Calculated properties

| Formula | Symmetry | Functional | Remark | Result |
|---|---|---|---|---|
| MnCo₂Pt₉ | P4/mmm | optB88-vdW | - | density of states within about 0.4 eV of the Fermi level 1.187 states/eV per atom; spin polarisation near the Fermi level -31.23 %; largest spin moment on one atom 3.790 μB |
| Sr₆CSeCl₆ | P4/mmm | DFT (PBEsol) | - | bulk modulus 37 GPa |
| NbV₂Ge₆ | C222 | PET-OMat-S (machine-learned potential) | - | formation energy -0.2 eV per atom |
| CrFe2Pd | Fm-3m | PBEsol+SOC | not the ground state; doubtful | computed band gap 0.0 eV |